Simulation summary

Task: estimate the PBE result for SnPbAl2Mn2 (P4mm).
Answer: net magnetic moment μ 0.6 μB per atom

Q: What does PET-OMat-S (machine-learned potential) give for Ni3Pd2RuSi3 (Amm2)?
A: The lowest ω_opt(Γ) (< 0 if imaginary) is 95.42 cm⁻¹.

Q: What does PBE give for Hf2NbTa2C5 (Imm2) (+0.75% shear strain between [100] and [001])?
A: The E_strain is 0.541 meV per atom and the shear stress τ is 1.958 GPa.

Task: estimate the SevenNet-l3i5+D3(BJ) (machine-learned potential) result for PbZn3Te4 (P3m1).
Answer: average volume per atom 32 Å3/atom

Q: What does rSCAN give for AlSc4YN6 (Cm) (remark: doubtful: it includes the strain energy of another functional's geometry)?
A: The formation energy from the elements is -1.9 eV atom⁻¹.

Task: estimate the PBE result for HfZnP2 (R3m).
Answer: a-axis length 4.059 Å, cell length c 19.35 Å, volumetric mass density 5.519 g/cm³, avg. NN distance rNN 2.440 Å, shortest center-to-vertex distance in the Hf coordination polyhedron 2.435 Å and maximum distance from Hf to its first-shell neighbors 2.537 Å

Q: What does SevenNet-0 (machine-learned potential) give for ReTaS2Te2 (Imm2) (+3% biaxial strain parallel to (010), zero out-of-plane strain) (remark: doubtful: it relaxed to a cell whose proportions differ from the given one's by over 8%)?
A: The E_strain is 11.15 meV per atom and the mean in-plane stress σ∥ (positive = tensile) is 2.326 GPa.

Task: estimate the LDA result for HfO2 (P42/nmc) (-2.4% biaxial strain in the (001) plane).
Answer: E_strain 25.28 meV per atom and mean in-plane stress σ∥ (positive = tensile) -16.61 GPa

Q: What does PBEsol give for HfPbBi2O6 (Pmm2)?
A: The me* is 0.60 m0.

Q: What does GFN1-xTB (tight binding) give for rock salt titanium nitride ((001) biaxial strain, ε = -3%) (remark: without LO-TO splitting)?
A: The highest phonon wavenumber at q = 0 (without LO–TO splitting) is 367 cm⁻¹.

Task: estimate the PET-MAD-S 1.6 (machine-learned potential) result for MoB4 (Immm) (+2% biaxial strain in the (001) plane, other dimensions held).
Answer: E_strain 12.99 meV per atom and mean in-plane stress σ∥ (positive = tensile) 11.81 GPa

Task: estimate the rev-vdW-DF2 result for ordered NbS0.75Te1.25 (Pm).
Answer: formation energy from the elements -0.7 eV atom⁻¹